Calculated properties

SnZnBa2N (P2_1/m) by r2SCAN+rVV10 -> avg. Bader charge (Ba) 1.30 e, avg. Bader charge (Zn) 0.09 e, avg. Bader charge (Sn) -1.01 e, avg. Bader charge (N) -1.68 e
Pd4RhY5 (P4/mmm) by r2SCAN -> width of the hyperbolic frequency range 0.00 eV, mean interband ε″ (800–2500 nm) 14
PaLiAsO (P4/nmm) by r2SCAN -> interband imaginary permittivity ε″ at 3 eV 13, interband imaginary permittivity ε″ at 5 eV 4.6
SiBiP (P3m1) by r2SCAN+rVV10 -> intraband plasma frequency 5.53 eV, rms band velocity at the Fermi level 14.0 ×10⁵ m/s, ρ·λ 22.6 ×10⁻¹⁶ Ω m², minimum unscreened plasma frequency 0.38 eV, ω_p,max 6.76 eV, ρλ along the most favorable axis 15.1 ×10⁻¹⁶ Ω m²
RhCaSr2O6 (Fm-3m) by r2SCAN -> largest sphere-integrated spin magnetisation 1.27 μB
Fe10Cr2Y (Immm) by r2SCAN -> magnetization 1.59 T, P(E_F) -16 %; vs experimental value: Fe10Cr2Y (ThMn12 type, I4/mmm): saturation moment per atom 1.15 μB (293 K)
ZnInGaSe2S2 (C2) by r2SCAN -> single-crystal elastic constant C44 35.0 GPa, single-crystal elastic constant C55 15.6 GPa, single-crystal elastic constant C66 33.3 GPa, single-crystal elastic constant C15 -0.4 GPa, single-crystal elastic constant C25 0.1 GPa, single-crystal elastic constant C35 0.9 GPa
AlSmO3 (Pnma) by r2SCAN -> G-modulus 125 GPa, elastic modulus 309 GPa, Poisson's ratio 0.24, mass per unit volume 7.17 g/cm³, bulk modulus 197 GPa, elastic anisotropy (universal index) 0.19; vs experimental value: shear modulus 123 GPa (perovskite, isotropic aggregate), density 7.18 g/cm³ (perovskite), bulk modulus 198 GPa (perovskite, isotropic aggregate)